Ti4MnAu3 in P4/mmm by r²SCAN+rVV10 => DOS within ~0.4 eV of EF 0.703 states/eV per atom, electron spin polarization in an energy window around EF 9.20 %, largest single-site spin moment (m_max) 0.811 μ_B
Bi₃Y₈SbTe₄ in R3̄m, S(Te) (site 1 of 2), 1 in 8 by PBEsol => DOS within ~0.4 eV of EF 0.412 states/eV per atom
SnTi₂ in P6₃/mmc, Ag(Sn), 1 in 12 by r2SCAN => DOS within ~0.4 eV of EF 0.875 states/eV per atom
CrZr₇N₈ in R3̄m by PBEsol => DOS within ~0.4 eV of EF 0.317 states/eV per atom, electron spin polarization in an energy window around EF -8.50 %, largest single-site spin moment (m_max) 1.826 μ_B
Al₄Cu₄WTa₃ in Cm, neutral V(Ta) (next to 7 Al, 5 Cu and 4 Ta), 36-atom cell by HSE06 => DOS within ~0.4 eV of EF 0.324 states/eV per atom
GaZn₂NiIr₂Zr₃ in Cm by OFR2 => DOS within ~0.4 eV of EF 0.632 states/eV per atom
GaRh₅Y₆ in Immm by r²SCAN+rVV10 => DOS within ~0.4 eV of EF 0.516 states/eV per atom
Sc₃Se₂ in Pnma, W(Sc) (site 2 of 3), 1 in 24 by HSE06 => DOS within ~0.4 eV of EF 0.401 states/eV per atom
AlPd₅Hf in P4/mmm, Ti(Hf), 25% Ti by HSE06 => DOS within ~0.4 eV of EF 0.152 states/eV per atom
Nb₃S₄ in P6₃/m, P(S) (6-fold site), 1 in 16 by LDA => DOS within ~0.4 eV of EF 0.427 states/eV per atom
TaZr₂Ge₂ in P4/mbm, neutral V(Zr), 40-atom cell by HSE06 => DOS within ~0.4 eV of EF 0.393 states/eV per atom
AlPdCaSi₂ in I4̄m2, As(Si), 1 in 18 by r2SCAN => DOS within ~0.4 eV of EF 0.205 states/eV per atom
Sc₅Ge₃ in P6₃/mcm, Hf(Sc) (8-fold site), 1 in 20 by rev-vdW-DF2 => DOS within ~0.4 eV of EF 0.708 states/eV per atom
MgRh4Zn2Ge in P4/mmm by GAM => DOS within ~0.4 eV of EF 0.359 states/eV per atom
GaRhMg₂ in P6₃/mmc, neutral Rhᵢ, 32-atom cell by MS-B86bl => DOS within ~0.4 eV of EF 0.416 states/eV per atom
Sc3Ir2CoSn3 in P-62m, neutral Sn-on-Ir antisite, 27-atom cell by r2SCAN (remark: doubtful) => DOS within ~0.4 eV of EF 0.251 states/eV per atom